First-principles data

Crystal, System, Method, Remark, Result
amorphous InGaZnO4, "O atom (of a hydroxyl; neighbours Ga at 1.84 Å (which has 4 O), In at 2.12 Å (5 O); H at 1.042 Å; 1.04 Å from the defect) at interstitial H (charge +1; as a hydroxyl; nearest metals Ga at 2.3 Å, In at 2.7 Å, In at 2.8 Å, Ga at 2.8 Å and In at 3.0 Å)", LAK on r2SCAN geometries, such values missed their lab check; a learned potential made the glass, C_Q(¹⁷O) 5.45 MHz; quadrupolar asymmetry 0.15
"In-Ga-Zn oxide (amorphous, 1:3:6 metal atomic ratio)", "O atom (bonded to 1 In, 1 Ga and 1 Zn; 3.43 Å from the defect) at interstitial H (charge -1; as H on metal; nearest metals Ga at 1.6 Å, In at 2.4 Å, Zn at 2.9 Å, Ga at 2.9 Å and Ga at 3.0 Å)", r²SCAN, such values missed their lab check; a learned potential made the glass; usually not the lowest form at this charge, C_Q(¹⁷O) 5.73 MHz; quadrupolar asymmetry 0.89
"In-Ga-Zn oxide (amorphous, 5:1:3 metal atomic ratio)", "O atom (bonded to 2 In, 1 Ga and 1 Zn; 3.13 Å from the defect) at interstitial H (charge +1; as a hydroxyl; nearest metals In at 2.6 Å, Zn at 2.6 Å, In at 2.6 Å, In at 2.6 Å and In at 2.7 Å)", HSE06 on r2SCAN geometries, such values missed their lab check; a learned potential made the glass, C_Q(¹⁷O) -2.67 MHz
"In-Ga-Zn oxide (amorphous, 10:1:1 metal atomic ratio)", "O atom (bonded to 4 In; 2.82 Å from the defect) at interstitial H (charge -1; as H on metal; nearest metals In at 1.9 Å, In at 2.3 Å, In at 2.9 Å, Ga at 3.1 Å and Ga at 3.4 Å)", HSE06 on r2SCAN geometries, such values missed their lab check; a learned potential made the glass; usually not the lowest form at this charge, C_Q(¹⁷O) 2.38 MHz
amorphous In-Ga oxide (In:Ga = 1:1), "O atom (bonded to 4 In; 3.09 Å from the defect) at an O vacancy holding one H (charge -1; as H on metal; the missing O was bonded to 3 In and 1 Ga; nearest metals In at 2.0 Å, Ga at 2.1 Å, In at 2.2 Å, In at 2.4 Å and Ga at 3.2 Å)", LAK on r2SCAN geometries, "such values missed their lab check; a learned potential made the glass; it may ionize in a larger cell; metals trap two of the electrons, and in HSE06 such forms are almost never as stable as charge +1", C_Q(¹⁷O) 4.15 MHz
"In-Ga-Zn oxide (amorphous, 1:3:2 metal atomic ratio)", "O atom (of a hydroxyl; neighbours Zn at 2.02 Å (which has 4 O), Ga at 2.14 Å (6 O), In at 2.28 Å (5 O); H at 0.972 Å; 0.97 Å from the defect) at interstitial H (charge +1; as a hydroxyl; nearest metals Zn at 2.4 Å, Zn at 2.5 Å, Ga at 2.6 Å, Zn at 2.7 Å and In at 2.7 Å)", r²SCAN, such values missed their lab check; a learned potential made the glass, C_Q(¹⁷O) -6.29 MHz; quadrupolar asymmetry 0.42
"In-Ga-Zn oxide (amorphous, 4:1:1 metal atomic ratio)", "O atom (neighbours Ga at 1.86 Å (which has 4 O), In at 2.06 Å (6 O), In at 2.17 Å (6 O); 3.73 Å from the defect) at an O vacancy holding one H (charge -1; as H on metal; the missing O was bonded to 3 In and 1 Ga; nearest metals In at 1.6 Å, In at 1.7 Å, In at 2.5 Å, In at 3.3 Å and In at 3.4 Å)", LAK on r2SCAN geometries, "such values missed their lab check; a learned potential made the glass; it may ionize in a larger cell; metals trap two of the electrons, and in HSE06 such forms are almost never as stable as charge +1", C_Q(¹⁷O) 4.15 MHz; quadrupolar asymmetry 0.30
"In-Ga-Zn oxide (amorphous, 2:2:1 metal atomic ratio)", "O atom (bonded to 2 In and 1 Ga at 1.91 to 2.11 Å), defect-free, quenched sample 6", HSE06 on r2SCAN geometries, such values missed their lab check; a learned potential made the glass, C_Q(¹⁷O) 5.39 MHz
"In-Ga-Zn oxide (amorphous, 2:1:1 metal atomic ratio)", "O atom (bonded to 2 In, 1 Ga and 1 Zn; 2.60 Å from the defect) at an O vacancy (charge +2; the missing O was bonded to 1 In, 1 Ga and 1 Zn; nearest metals Ga at 2.1 Å, Zn at 2.1 Å, In at 2.3 Å, In at 3.7 Å and In at 3.8 Å)", HSE06 on r2SCAN geometries, such values missed their lab check; a learned potential made the glass, C_Q(¹⁷O) 3.82 MHz
"In-Ga-Zn oxide (amorphous, 3:1:2 metal atomic ratio)", "O atom (bonded to 1 In, 1 Ga and 2 Zn at 1.86 to 2.42 Å), defect-free, quenched sample 5", r2SCAN with semicore states, such values missed their lab check; a learned potential made the glass, C_Q(¹⁷O) 3.73 MHz
"In-Ga-Zn oxide (amorphous, 4:2:3 metal atomic ratio)", "O atom (bonded to 1 In, 2 Ga and 1 Zn; to 2 In and 2 Ga without the defect; 3.77 Å from the defect) at interstitial H (charge -1; as a hydroxyl; nearest metals Ga at 2.4 Å, Zn at 2.6 Å, Zn at 2.8 Å, In at 2.9 Å and Ga at 3.0 Å)", HSE06 on r2SCAN geometries, "such values missed their lab check; a learned potential made the glass; metals trap two of the electrons, and in HSE06 such forms are almost never as stable as charge +1", C_Q(¹⁷O) -3.97 MHz
amorphous oxide of Ga and Zn in the atomic ratio 1:2, "O atom (bonded to 1 Ga and 2 Zn at 1.83 to 1.93 Å), defect-free, quenched sample 1", r²SCAN, such values missed their lab check; a learned potential made the glass, C_Q(¹⁷O) 4.77 MHz; quadrupolar asymmetry 0.51
amorphous oxide of In and Zn in the atomic ratio 1:1, "O atom (bonded to 3 In and 1 Zn at 1.90 to 2.58 Å), defect-free, quenched sample 3", LAK on r2SCAN geometries, "such values missed their lab check; a learned potential made the glass; the sign means little, as η is near 1", C_Q(¹⁷O) 2.58 MHz
amorphous Ga2O3, "O atom (bonded to 4 Ga; 3.53 Å from the defect) at an O vacancy holding one H (charge -1; as H on metal; the missing O was bonded to 3 Ga; nearest metals Ga at 1.3 Å, Ga at 1.6 Å, Ga at 2.6 Å, Ga at 3.5 Å and Ga at 3.5 Å)", r²SCAN, "such values missed their lab check; a learned potential made the glass; metals trap two of the electrons, and in HSE06 such forms are almost never as stable as charge +1", C_Q(¹⁷O) 2.89 MHz; quadrupolar asymmetry 0.53
amorphous oxide of In and Zn in the atomic ratio 1:5, "O atom (bonded to 2 In and 2 Zn; 3.46 Å from the defect) at an O vacancy (charge 0; the missing O was bonded to 4 Zn; nearest metals Zn at 1.7 Å, Zn at 1.9 Å, Zn at 2.1 Å, Zn at 2.8 Å and Zn at 2.9 Å)", LAK on r2SCAN geometries, such values missed their lab check; a learned potential made the glass; it may ionize in a larger cell, C_Q(¹⁷O) 1.85 MHz
amorphous oxide of In and Zn in the atomic ratio 2:1, "O atom (bonded to 2 In and 2 Zn; 3.97 Å from the defect) at an O vacancy holding one H (charge -1; as H on metal; the missing O was bonded to 3 In and 1 Zn; nearest metals Zn at 1.8 Å, In at 1.8 Å, In at 2.2 Å, Zn at 2.9 Å and In at 3.2 Å)", r²SCAN, "such values missed their lab check; a learned potential made the glass; it may ionize in a larger cell; metals trap two of the electrons, and in HSE06 such forms are almost never as stable as charge +1; the sign means little, as η is near 1", C_Q(¹⁷O) 3.18 MHz; quadrupolar asymmetry 0.91